- step MoO2Br2* + Zn* → MoO2Br* + ZnBr* on Mo(110) with a preadsorbed Zn coverage of 14.3 nm⁻², slab area 1.12 × 10⁻¹⁴ cm² per cell: harmonic transition-state theory on r2SCAN+rVV10//rev-vdW-DF2 (remark: the same calculation in rev-vdW-DF2 missed its lab check on clean surfaces' barriers; the barrier may be too low, as DFT didn't follow the whole path; DFT didn't follow the whole path; may be too fast, as any rise to the separated fragments isn't counted) log10 of the forward rate constant in s⁻¹ (200 °C, per site at unit coverages) 8.1, log10 of the forward rate constant in s⁻¹ (300 °C, per site at unit coverages) 9.0, log10 of the forward rate constant in s⁻¹ (400 °C, per site at unit coverages) 9.6
- the reaction H2* → 2 H* on Ru(10-15) precovered with 5.9 C2H5 per nm², 1.35 nm² cell: harmonic transition-state theory on rev-vdW-DF2 (remark: this method missed its lab check on clean surfaces' barriers; the layer rearranges into a lower form than its reference; it may split as it lands; the barrier may be too high, as the path starts above the reactants' lowest state; counts from the reactant's rearranged layer; the top may be too high, as its layer is in a higher form than the reactant's; the search may have missed a lower arrangement of the layer) log10 of the forward rate constant in s⁻¹ (200 °C) 6.7, log10 of the forward rate constant in s⁻¹ (300 °C) 7.8, log10 of the forward rate constant in s⁻¹ (400 °C) 8.6
- cyclo[CH(SiI3)CHCHCHCH](ads) → C5H5(ads) + SiI3(ads) over Si-terminated CoSi2 (111): harmonic transition-state theory on optB88-vdW//rev-vdW-DF2 (remark: the same calculation in rev-vdW-DF2 missed its lab check on barriers) log10 of the forward rate constant in s⁻¹ (200 °C) 3.1, log10 of the forward rate constant in s⁻¹ (300 °C) 5.1, log10 of the forward rate constant in s⁻¹ (400 °C) 6.5, log10 of the backward rate constant in s⁻¹ (300 °C, per site at unit coverages) -0.8, log10 of the reaction probability per collision from the gas (300 °C) -4.5
- reaction SiCl* + H* → HCl* + Si* on Si-terminated TaSi2(10-12): harmonic transition-state theory on rev-vdW-DF2 (remark: this method missed its lab check on barriers) log10 of the forward rate constant in s⁻¹ (200 °C, per site at unit coverages) -5.6, log10 of the forward rate constant in s⁻¹ (300 °C, per site at unit coverages) -2.3, log10 of the forward rate constant in s⁻¹ (400 °C, per site at unit coverages) 0.0, log10 of the backward rate constant in s⁻¹ (300 °C, per site at unit coverages) 8.3
- Rh(CO)_ads → Rh_ads + CO_ads on rhodium (111): harmonic transition-state theory on rev-vdW-DF2 (remark: this method missed its lab check on barriers) log10 of the forward rate constant in s⁻¹ (200 °C) 9.2, log10 of the forward rate constant in s⁻¹ (300 °C) 9.9, log10 of the forward rate constant in s⁻¹ (400 °C) 10.3, log10 of the backward rate constant in s⁻¹ (300 °C, per site at unit coverages) 11.1
- the reaction AlH2(CH3)* → AlH(CH3)* + H* on Al/Ir-terminated IrAl(110): harmonic transition-state theory on RPBE//rev-vdW-DF2 (remark: a bond is so stretched that an adsorbate may be little more than its pieces) log10 of the forward rate constant in s⁻¹ (200 °C) 12.4, log10 of the forward rate constant in s⁻¹ (300 °C) 12.6, log10 of the forward rate constant in s⁻¹ (400 °C) 12.7, log10 of the backward rate constant in s⁻¹ (300 °C, per site at unit coverages) 10.0
- dissociation of SiCl2N(C(CH3)(NCH3))(CH3)* into Me-amd* and SiCl2* on the Ni-terminated δ-Ni2Si(100) surface (axes b < a < c), Me-amd: N,N'-dimethylacetamidinate: harmonic transition-state theory on rev-vdW-DF2 (remark: this method missed its lab check on barriers) log10 of the forward rate constant in s⁻¹ (200 °C) 8.9, log10 of the forward rate constant in s⁻¹ (300 °C) 9.5, log10 of the forward rate constant in s⁻¹ (400 °C) 9.9, log10 of the backward rate constant in s⁻¹ (300 °C, per site at unit coverages) 10.2
- conversion of cyclo[CH(SiI)CHCHCHCH]* to cyclo[CH(Si)CHCHCHCH]* + I* over IrSi(011) (Si-terminated, axes chosen so that b < a < c): harmonic transition-state theory on r2SCAN+rVV10//rev-vdW-DF2 (remark: the same calculation in rev-vdW-DF2 missed its lab check on barriers) log10 of the forward rate constant in s⁻¹ (200 °C) 3.0, log10 of the forward rate constant in s⁻¹ (300 °C) 4.7, log10 of the forward rate constant in s⁻¹ (400 °C) 6.0, log10 of the backward rate constant in s⁻¹ (300 °C, per site at unit coverages) 7.6
- splitting of chemisorbed SiCl3N(CH3)2 into adsorbed SiCl2N(CH3)2 and a chlorine adatom on Si-terminated NiSi2(111): harmonic transition-state theory on r2SCAN+rVV10//rev-vdW-DF2 (remark: the same calculation in rev-vdW-DF2 missed its lab check on barriers) log10 of the forward rate constant in s⁻¹ (200 °C) 2.4, log10 of the forward rate constant in s⁻¹ (300 °C) 3.9, log10 of the forward rate constant in s⁻¹ (400 °C) 5.0, log10 of the backward rate constant in s⁻¹ (300 °C, per site at unit coverages) -4.6, log10 of the reaction probability per collision from the gas (300 °C) -8.5
- reaction Ir(CH2CHCHCH2)(Cp)* + H* → Ir(CH2CHCHCH2)* + CpH* on Ir(211): harmonic transition-state theory on optB88-vdW//rev-vdW-DF2 (remark: the same calculation in rev-vdW-DF2 missed its lab check on barriers; the barrier may be far too high, as the path may not begin at the reactant's lowest pose; DFT didn't follow the whole path) log10 of the forward rate constant in s⁻¹ (200 °C, per site at unit coverages) -11.3, log10 of the forward rate constant in s⁻¹ (300 °C, per site at unit coverages) -7.0, log10 of the forward rate constant in s⁻¹ (400 °C, per site at unit coverages) -4.0, log10 of the backward rate constant in s⁻¹ (300 °C, per site at unit coverages) -20.4
- surface reaction HCN_ads → CN_ads + H_ads on single-crystal Co(0001): harmonic transition-state theory on RPBE//rev-vdW-DF2 log10 of the forward rate constant in s⁻¹ (200 °C) 4.8, log10 of the forward rate constant in s⁻¹ (300 °C) 6.4, log10 of the forward rate constant in s⁻¹ (400 °C) 7.5, log10 of the backward rate constant in s⁻¹ (300 °C, per site at unit coverages) 5.7, log10 of the reaction probability per collision from the gas (300 °C) -1.9
- elementary step Al(C2H5)3I* + ScI2* → Al(C2H5)2I* + Sc(C2H5)I2* on Al/Sc-terminated Al3Sc(111): harmonic transition-state theory on rev-vdW-DF2 (remark: this method missed its lab check on barriers; the saddle is only one stage's, and another may be higher; DFT didn't follow the whole path) log10 of the forward rate constant in s⁻¹ (200 °C, per site at unit coverages) 8.4, log10 of the forward rate constant in s⁻¹ (300 °C, per site at unit coverages) 9.1, log10 of the forward rate constant in s⁻¹ (400 °C, per site at unit coverages) 9.6
- CH3N(CH3)CH2CHN(CH2)CH3* → CH3N(CH3)CH2CN(CH2)CH3* + H* on Al/Co-terminated CoAl(110): harmonic transition-state theory on r2SCAN+rVV10//rev-vdW-DF2 (remark: the same calculation in rev-vdW-DF2 missed its lab check on barriers; the slab's lower magnetic state isn't used) log10 of the forward rate constant in s⁻¹ (200 °C) 10.2, log10 of the forward rate constant in s⁻¹ (300 °C) 10.8, log10 of the forward rate constant in s⁻¹ (400 °C) 11.2, log10 of the backward rate constant in s⁻¹ (300 °C, per site at unit coverages) 4.3
- fragmentation of surface-bound Mo(NH)F3 into surface-bound MoF3 and NH on the (001) face of beta-Mo2N terminated by molybdenum and nitrogen: harmonic transition-state theory on RPBE//rev-vdW-DF2 log10 of the forward rate constant in s⁻¹ (200 °C) -5.4, log10 of the forward rate constant in s⁻¹ (300 °C) -2.2, log10 of the forward rate constant in s⁻¹ (400 °C) 0.1, log10 of the backward rate constant in s⁻¹ (300 °C, per site at unit coverages) 2.5
- CH3C(CH)O* → CH3CCH* + O* on Al/Rh-terminated RhAl(110): harmonic transition-state theory on optB88-vdW//rev-vdW-DF2 (remark: the same calculation in rev-vdW-DF2 missed its lab check on barriers) log10 of the forward rate constant in s⁻¹ (200 °C) 4.9, log10 of the forward rate constant in s⁻¹ (300 °C) 6.3, log10 of the forward rate constant in s⁻¹ (400 °C) 7.3, log10 of the backward rate constant in s⁻¹ (300 °C, per site at unit coverages) 0.5
- surface reaction SiCl3I* → SiCl2I* + Cl* on the Si-terminated PtSi(011) surface (axes b < a < c): harmonic transition-state theory on rev-vdW-DF2 (remark: this method missed its lab check on barriers; further bonds break past the saddle) log10 of the forward rate constant in s⁻¹ (200 °C) 9.2, log10 of the forward rate constant in s⁻¹ (300 °C) 9.9, log10 of the forward rate constant in s⁻¹ (400 °C) 10.4, log10 of the backward rate constant in s⁻¹ (300 °C, per site at unit coverages) -3.6, log10 of the reaction probability per collision from the gas (300 °C) -3.1